Computed values

[GGA-PBEsol] CoSi (P2₁3), site-exchange disorder, long-range order parameter S = 0.75 (S = 1 fully ordered, S = 0 fully random), ferromagnetic starting moments: shortest Co–Co distance = 2.22 Å, minimum Co–Si nearest-neighbor distance = 2.11 Å, shortest Si–Si distance = 2.37 Å